DFT results

* aqueous-phase [Sc(OH)4(H2O)2]−, distorted octahedral, singlet: B3LYP-D4/C-PCM with no outer waters shortest Sc–O(hydroxo) bond distance 2.001 Å, longest Sc–OH bond length 2.085 Å, shortest Sc–O(aqua) bond length 2.426 Å, largest Sc–O_w bond distance 2.435 Å